crystal, symmetry, measured, method, result
HfZr3Cu2, P4mm, -, r2SCAN, Drude plasma frequency 3.39 eV; Fermi-surface rms average of v_F 4.07 ×10⁵ m/s; ρλ 18.8 ×10⁻¹⁶ Ω m²; minimum plasma energy ħω_p 2.82 eV; largest principal plasma frequency 3.64 eV; ρλ along the most favorable axis 15.5 ×10⁻¹⁶ Ω m²
VCaTeO6, "P-31c, No. 163", -, r2SCAN, second-order elastic constant C11 246 GPa; second-order elastic constant C12 133 GPa; second-order elastic constant C13 56.6 GPa; second-order elastic constant C33 119 GPa; second-order elastic constant C44 43.9 GPa; second-order elastic constant C15 17.6 GPa
Ti2CeO6, "C2/c, No. 15", Ti2CeO6 (C2/m): band gap 2.7 eV, HSE06, calculated direct band gap 3.22 eV; calculated E_gap with SO coupling 3.08 eV; calculated lowest direct bandgap including spin-orbit interaction 3.08 eV
Pu3BiRb4Se8, "R-3m, No. 166", -, r2SCAN+rVV10, total magnetic moment per atom 0.94 μB per atom